Calculations on the Cu5O12PbPt2 (1 0 0) surface (Pn-3, cubic) with DFT (r2SCAN) yield a surface energy σ of 1.22 J/m^2. With hybrid DFT (HSE06), we obtain for Al3O12V2Y3 (Ia-3d, cubic) (remark: the magnetic order is undecided) a magnetic moment per atom of 0.20 μB/atom. Calculations on MgGeP2 (magnesium germanium diphosphide) (I-42d, tetragonal) with hybrid DFT (HSE06) yield a calculated E_g^dir of 2.07 eV and a calculated E_g (with SOC) of 2.07 eV. Experiment gives MgGeP2 (sphalerite, F-43m) a band gap of 2.0 eV. With DFT (r2SCAN), we obtain for La6O12Tc (R-3, rhombohedral) a mean atomic volume of 16.0 Å³/atom. With DFT (r2SCAN), we obtain for BaLaMgO6Ru (I-4, tetragonal) a ΔH_f of -2.65 eV/atom. With DFT (r2SCAN), we obtain for Co3Sn4 (C2/m, monoclinic) a mean atomic volume of 17.9 Å³/atom. Calculations on the ordered Mg0.5Zn0.5AlAsTe (1 0 2) surface (P-42_1m, tetragonal) with DFT (r2SCAN) yield a surface energy σ of 0.50 J/m^2. With r2SCAN+rVV10, we obtain for the Ga3Te6Y (10-10) surface (P-31c, trigonal) (remark: may be polar) a surface energy σ of 0.36 J/m^2.